Compound & Symmetry & Case & Theory & Result \\
\hline
Cr5B2Ge & I4/mcm & neutral Ge-on-B antisite, 32-atom cell & hybrid DFT (HSE06) & DOS within ~0.4 eV of E$_{F}$ 0.586 states/eV per atom \\
YbPtSb & F-43m & neutral Yb-on-Pt antisite, 24-atom cell & DFT-PBEsol & DOS within ~0.4 eV of E$_{F}$ 5.291 states/eV per atom \\
Co$_{3}$Ag$_{2}$Cu$_{3}$ & Cm, #8 & - & DFT (LDA) & DOS within ~0.4 eV of E$_{F}$ 1.081 states/eV per atom; spin polarization near the Fermi level -66.26 %; largest local spin magnetic moment μ$_{spin}$ 1.525 μB \\
MoSn$_{2}$ & I4/mcm, #140 & germanium-for-tin substitution, 1 out of 16 & AM05 & DOS within ~0.4 eV of E$_{F}$ 0.501 states/eV per atom \\
RhPtCuAl & F$\bar{4}$3m, #216 & gallium-for-platinum substitution, 1 out of 8 & DFT-PBEsol & DOS within ~0.4 eV of E$_{F}$ 0.309 states/eV per atom \\
V$_{3}$Rh$_{5}$ & Amm2, #38 & - & DFT (r2SCAN) & DOS within ~0.4 eV of E$_{F}$ 0.971 states/eV per atom \\
Sc3Sn5 & P-62m & - & DFT-PBEsol & DOS within ~0.4 eV of E$_{F}$ 0.772 states/eV per atom \\
Y$_{8}$P$_{3}$Te$_{4}$Se & R$\bar{3}$m, #166 & lanthanum-for-yttrium substitution (next to 3 P and 3 Te), 1 out of 16 & HISS & DOS within ~0.4 eV of E$_{F}$ 0.307 states/eV per atom \\
Zr$_{3}$Co$_{2}$PdAl$_{3}$ & P31m, #157 & - & DFT-PBEsol & DOS within ~0.4 eV of E$_{F}$ 0.589 states/eV per atom \\
Ba$_{2}$CaYTe$_{4}$ & P2/m, #10 & lanthanum-for-yttrium substitution, 1 out of 4 & DFT (r2SCAN) & DOS within ~0.4 eV of E$_{F}$ 0.322 states/eV per atom \\
TaFeCo$_{4}$ & F$\bar{4}$3m, #216 & niobium-for-tantalum substitution, 1 out of 4 & hybrid DFT (HSE06) & DOS within ~0.4 eV of E$_{F}$ 0.374 states/eV per atom; spin polarization near the Fermi level 0.46 %; total spin magnetic moment of the cell 37.55 μB; largest local spin magnetic moment μ$_{spin}$ 3.356 μB \\
Ti$_{3}$Sn & Pm$\bar{3}$n, #223 & antimony-for-tin substitution, 1 out of 8 & DFT (LDA) & DOS within ~0.4 eV of E$_{F}$ 1.544 states/eV per atom \\
AlB2-type hafnium diboride & - & - & vdW-DF3-opt1 & DOS within ~0.4 eV of E$_{F}$ 0.099 states/eV per atom \\
L12 TaCo$_{3}$ & - & - & hybrid DFT (HSE06) & DOS within ~0.4 eV of E$_{F}$ 0.387 states/eV per atom \\
MoRh$_{8}$ & I4/mmm, #139 & - & hybrid DFT (HSE06) & DOS within ~0.4 eV of E$_{F}$ 0.660 states/eV per atom \\
Pt$_{2}$Ni$_{3}$Cu$_{5}$ & P$\bar{6}$m2, #187 & - & HISS & DOS within ~0.4 eV of E$_{F}$ 0.388 states/eV per atom \\
PdAl$_{4}$Si & R$\bar{3}$m, #166 & germanium-for-aluminum substitution (4-fold site), 1 out of 16 & DFT-PBEsol & DOS within ~0.4 eV of E$_{F}$ 0.323 states/eV per atom \\
MnFeCo$_{2}$Ni$_{4}$ & P4/mmm, #123 & - & MS0 & DOS within ~0.4 eV of E$_{F}$ 0.574 states/eV per atom; spin polarization near the Fermi level -22.65 %; largest local spin magnetic moment μ$_{spin}$ 3.375 μB \\
Zr$_{2}$PdNi$_{3}$Al$_{2}$ & P3m1, #156 & germanium-for-aluminum substitution (next to 3 Ni and 3 Pd), 1 out of 8 & DFT-PBEsol & DOS within ~0.4 eV of E$_{F}$ 0.597 states/eV per atom \\
hafnium disilicide (HfSi$_{2}$) & C2/c, #15 & lead-for-silicon substitution (next to 6 Hf and 2 Si), 1 out of 20 & hybrid DFT (HSE06) & DOS within ~0.4 eV of E$_{F}$ 0.227 states/eV per atom \\
scandium monoselenide (ScSe) & P$\bar{6}$m2, #187 & iodine-for-selenium substitution, 1 out of 18 & HSEsol & DOS within ~0.4 eV of E$_{F}$ 0.838 states/eV per atom \\
Zr$_{6}$IrSn$_{2}$ & P$\bar{6}$2m, #189 & - & r2SCAN+SOC & DOS within ~0.4 eV of E$_{F}$ 0.920 states/eV per atom \\
LaPt$_{3}$Al$_{2}$ & P6/mmm, #191 & neutral vacancy on the aluminum sublattice, 36 atoms per supercell & hybrid DFT (HSE06) & DOS within ~0.4 eV of E$_{F}$ 0.313 states/eV per atom \\
Cu$_{12}$As$_{4}$PS$_{15}$ & Cm, #8 & - & DFT (LDA) & DOS within ~0.4 eV of E$_{F}$ 0.274 states/eV per atom \\
TiCu$_{5}$Ag$_{3}$ & Imm2, #44 & - & HSEsol & DOS within ~0.4 eV of E$_{F}$ 0.505 states/eV per atom \\
ZrPt6Ag & P4/mmm & Zn substituting for Pt (next to 4 Ag and 8 Pt), 8.33% Zn & hybrid DFT (HSE06) & DOS within ~0.4 eV of E$_{F}$ 0.494 states/eV per atom \\
HfTa4Nb2C7 & C2/m & neutral Ta vacancy (site 2 of 2), 28-atom cell & hybrid DFT (HSE06) & DOS within ~0.4 eV of E$_{F}$ 0.207 states/eV per atom \\
TaWS$_{3}$Se & Pm, #6 & neutral interstitial hydrogen atom, 24 atoms per supercell & optB88-vdW & DOS within ~0.4 eV of E$_{F}$ 0.373 states/eV per atom \\
Y2GaSn2 & C2/m & - & hybrid DFT (HSE06) & DOS within ~0.4 eV of E$_{F}$ 0.418 states/eV per atom \\
Ti$_{3}$TaMo$_{8}$ & Immm, #71 & - & AM05 & DOS within ~0.4 eV of E$_{F}$ 0.780 states/eV per atom \\
ZnVAlO$_{4}$ & Imma, #74 & neutral aluminum on the zinc site, 28 atoms per supercell & DFT-PBEsol & DOS within ~0.4 eV of E$_{F}$ 0.273 states/eV per atom; spin polarization near the Fermi level 96.01 %; total spin magnetic moment of the cell 9 μB; largest local spin magnetic moment μ$_{spin}$ 1.756 μB \\
MnFeBr$_{4}$ & R$\bar{3}$m, #166 & neutral vacancy on the iron sublattice, 24 atoms per supercell & DFT (r2SCAN) & DOS within ~0.4 eV of E$_{F}$ 0.323 states/eV per atom; spin polarization near the Fermi level -19.81 %; total spin magnetic moment of the cell 33.99 μB; largest local spin magnetic moment μ$_{spin}$ 4.598 μB \\